DFT results

AsIn4Se3 [I4/mmm] was studied in r2SCAN+rVV10, where its reflectance at 450 nm equals 42 %, its reflectance at 550 nm equals 28 %, its reflectance at 633 nm equals 17 % and its reflectance at 650 nm equals 18 %.

O6PdSr2Y [Fm-3m] was studied in r2SCAN, where its electron occupation of the 4d subshell per yttrium atom equals 1.4, its barycentre of the filled part of the Y 4d band referenced to the Fermi energy equals -2.55 eV, its electron occupation of the 4d subshell per palladium atom equals 7.5, its barycentre of the filled part of the Pd 4d band referenced to the Fermi energy equals -4.37 eV, its electron occupation of the 2p subshell per oxygen atom equals 5.0 and its barycentre of the filled part of the O 2p band referenced to the Fermi energy equals -1.94 eV.

Na3O8PdSc3 [R-3m] was studied in r2SCAN, where its m*_DOS (electrons) equals 2.2 m0, its Nc at 300 K equals 8.4e+19 cm^-3, its energy separation to the next conduction band equals 0.72 eV, its hole mass equals 2.3 m0, its hole DOS effective mass equals 6.8 m0 and its effective density of states at the valence band edge at 300 K equals 4.4e+20 cm^-3.

NpRb3S8Sc3 [R-3m] was studied in r2SCAN+rVV10, where its absolute local spin moment on Np including SOC equals 2.76 μB.

Within r2SCAN+rVV10, Ga4MgMnSe8 [C2] is found to have a ⟨V_Bader⟩(Mg) of 6.8 Å^3, a ⟨V_Bader⟩(Mn) of 15.3 Å^3, a ⟨V_Bader⟩(Ga) of 14.5 Å^3 and a ⟨V_Bader⟩(Se) of 33.5 Å^3.

Within r2SCAN, Ag6InNO11 [Fmm2] is found to have an electron occupation of the 4d subshell per silver atom of 9.3, a barycentre of the filled part of the Ag 4d band referenced to the Fermi energy of -4.10 eV, an electron occupation of the 5s subshell per indium atom of 0.6, a barycentre of the filled part of the In 5s band referenced to the Fermi energy of -5.49 eV, an electron occupation of the 5p subshell per indium atom of 0.7 and a barycentre of the filled part of the In 5p band referenced to the Fermi energy of -4.23 eV.

MgNiSi3 [Cmmm] was studied in r2SCAN, where its average Bader charge of Mg equals 1.66 e, its average Bader charge of Ni equals -1.15 e and its average Bader charge of Si equals -0.17 e.

AgAsPd6 [C2/m] was studied in r2SCAN, where its mean imaginary part of the interband dielectric function from 800 to 2500 nm equals 41.

Within r2SCAN, ClO3PuTi [C2/m] is found to have an E_above_hull of 0.0 meV atom⁻¹, a cohesive energy Ec of 6.20 eV/atom, a ρ of 6.58 g/cm³ and a heat of formation with spin-orbit effects included of -3.230 eV/atom.

Within r2SCAN+SOC, BiGaPd2Zr2 [I-42d] is found to have a spin-orbit-induced spin splitting in the valence band of 0.00 meV, a spin-orbit-induced spin splitting in the conduction band of 15 meV and a conduction-band spin-splitting coefficient α of 0.36 eV Å.

Within r2SCAN, Ca3Ge2Zn2 [C2/m] is found to have a bare intraband plasma frequency ħω_p of 3.46 eV, a lowest bare plasma energy over all polarisations of 1.96 eV, a lowest volume plasmon energy Ep of 12.71 eV, a solar absorptance αs (opaque) of 51 %, a VLT (10 nm film) of 25 % and a width of the hyperbolic region of 0.07 eV.

Within HSE06, CrO5PbV [C2/c] is found to have a calculated smallest direct band-gap energy Eg,dir of 2.93 eV and a calculated fundamental gap including spin–orbit effects of 2.64 eV.

CuMgSi2Sr [I-4m2] was studied in r2SCAN, where its electron occupation of the 3d subshell per copper atom equals 9.8, its barycentre of the filled part of the Cu 3d band referenced to the Fermi energy equals -3.04 eV, its electron occupation of the 3p subshell per silicon atom equals 3.8 and its barycentre of the filled part of the Si 3p band referenced to the Fermi energy equals -2.58 eV.

CrCsP2S5Se2 [C2] was studied in r2SCAN+rVV10, where its electron band mass equals 4.80 m0.

Al2CPdTi3 [Fd-3m] was studied in r2SCAN, where its orbital-resolved DOS at EF for Ti 3d (eV⁻¹ per Ti atom) equals 1.54, its orbital-resolved DOS at EF for Pd 4d (eV⁻¹ per Pd atom) equals 0.24, its orbital-resolved DOS at EF for Al 3p (eV⁻¹ per Al atom) equals 0.50 and its orbital-resolved DOS at EF for C 2p (eV⁻¹ per C atom) equals 0.060.

Within r2SCAN+U, copper uranate [P21/c] is found to have an E_above_hull of 6 meV atom⁻¹, a ρ of 7.71 g/cm³ and a heat of formation with spin-orbit effects included of -2.540 eV/atom.

Within r2SCAN+rVV10 shifted to the HSE06 gap, Rb5Au2OCl [Immm] is found to have a refractive index extrapolated to infinite wavelength of 1.87, an optical dielectric constant of 3.51, an index of refraction n for 589 nm light of 1.99, an optical birefringence (λ → ∞) of 0.086, an optical birefringence at 589 nm of 0.172 and an E_onset (direct absorption, α = 1/μm) of 2.59 eV.

Within r2SCAN, Sc4CuS2 [Cmcm] is found to have a width of the hyperbolic region of 0.00 eV and a mean imaginary part of the interband dielectric function from 800 to 2500 nm of 29.

Within r2SCAN+U+rVV10, Na2MoBr6 [R-3] is found to have a molybdenum site moment of 1.65 μB.

ClH2LaSe2 [P21/m] was studied in r2SCAN, where its electron band mass equals 1.40 m0.

Ir2MoNi [I4/mmm] was studied in r2SCAN, where its Js equals 0.051 T and its Fermi-level spin polarization equals -10 %.

Within r2SCAN+rVV10, Cl2IIn [P-1] is found to have a hole DOS effective mass of 4.9 m0, an effective density of states at the valence band edge at 300 K of 2.7e+20 cm^-3 and a VB1–VB2 splitting of 0.01 eV.

Within r2SCAN, Ni5RhZn6 [Cmmm] is found to have a ⟨V_Bader⟩(Ni) of 12.1 Å^3, a ⟨V_Bader⟩(Rh) of 16.1 Å^3 and a ⟨V_Bader⟩(Zn) of 11.0 Å^3.

Within r2SCAN, Ba4SrCa8 [R-3m] is found to have a shear modulus G of 7.4 GPa, a modulus of elasticity of 18.8 GPa, a negative ratio of transverse to axial strain of 0.27, a ρ of 2.46 g/cm³, a bulk modulus (K) of 13.3 GPa and an A^U of 3.2.

neodymium diselenide [P21/c] was studied in r2SCAN+rVV10, where its average Bader charge of Nd equals 1.87 e and its average Bader charge of Se equals -0.93 e.

Within r2SCAN shifted to the HSE06 gap, BaK2O12Pu3 [P-1] is found to have an E_onset (direct absorption, α = 1/μm) of 2.78 eV, a calculated onset–gap separation (E_onset − E_gap) of 0.03 eV, an E_onset (direct absorption, α = 10/μm) of 3.71 eV, a direct-transition absorption coefficient α(589 nm) of 0.00 per μm and an ideal solar cell efficiency for a 0.5 μm thick absorber with direct absorption only of 7.3 %.

IrPtV6 [Pm-3] was studied in r2SCAN, where its principal component of the electric field gradient at the vanadium site equals -1.09 ×10²¹ V/m², its EFG asymmetry parameter η at the V site equals 0.27, its V quadrupolar coupling constant CQ (absolute value) equals 1.36 MHz, its max. NQR freq. (V) equals 0.290 MHz, its principal component of the electric field gradient at the iridium site equals 0.00 ×10²¹ V/m² and its principal component of the electric field gradient at the platinum site equals 0.00 ×10²¹ V/m².

Cr2O8PoSn [Cmmm] was studied in r2SCAN+U, where its absolute local spin moment on Cr including SOC equals 2.33 μB.

Within r2SCAN, Co2Ni2Pt [C2/m] is found to have a shear modulus G of 90.7 GPa, a modulus of elasticity of 239 GPa, a negative ratio of transverse to axial strain of 0.32, a ρ of 12.2 g/cm³, a bulk modulus (K) of 214 GPa and an A^U of 1.2.

LaTa3O9 [C2/m] was studied in r2SCAN, where its effective electron mass in the b direction equals 0.34 m0, its me* along a equals 0.35 m0 and its effective electron mass along c* equals 36 m0.

FeMoNi2 [I4/mmm] was studied in r2SCAN, where its mean imaginary part of the interband dielectric function from 800 to 2500 nm equals 47.

Within r2SCAN, Ag2O10P2U [C2/m] is found to have an average volume per atom of 15 A^3/atom.